DFT results

Crystal	Symmetry	Case	Method	Remark	Result
Cs2Na2OAt2	I4/mmm, No. 139	-	r²SCAN	-	lowest Γ-point phonon frequency excluding acoustic modes (imaginary reported as negative) -87.35 cm^-1; relative permittivity εr (electronic contribution, averaged over directions) 3.373; long-wavelength refractive index n∞ averaged over polarisation directions 1.837
NaGaO2	R-3m, No. 166	+1% isotropic strain within the (0001) plane	r²SCAN	-	low-frequency dielectric constant 10.7
SrNb2Cu2	I4/mmm, No. 139	-	HISS	-	calculated Eg 0.00 eV
MoCu4Al3	P4/mmm	on the lattice of MoRu4Al3	HSE06	-	calculated Eg 0.00 eV
ordered Ge0.25Si0.75	I-42d, No. 122	-	PBEsol	-	calculated min. direct gap 0.519 eV
ZrRu2In	Fm-3m, No. 225	-	LDA	without LO-TO splitting	ω_max(Γ) 192 cm^-1
BaSr3Sn2S8	C2, No. 5	-	WC	doubtful: it includes the strain energy of another functional's geometry	mixing energy relative to Sr2SnS4 and Ba2SnS4 in the Ama2 structure 3.251 meV/atom
Zn3InAlS6	R3	-	PBEsol	-	directional harmonic mean hole mass ⟨1/mh*⟩⁻¹ 0.615 m_0; modulus of rigidity (Hill average) 26.18 GPa; isotropic Young's modulus in the Voigt–Reuss–Hill (VRH) scheme 66.71 GPa; C11 82.54 GPa; C12 34.81 GPa; C13 25.26 GPa
TlSiS3	P-31m	-	rVV10	without LO-TO splitting	ω_max(Γ) 488 cm^-1
AuGaTe2	I-42d, No. 122	-	LDA	-	average volume per atom 28.6 A^3/atom
Hf2B	R-3m, No. 166	-	HSE06	-	calculated Eg 0.00 eV
NbBiO5	P4/n, No. 85	-	LDA	doubtful: the gap is so narrow that the bands may be inverted	electron effective mass 0.44 m_0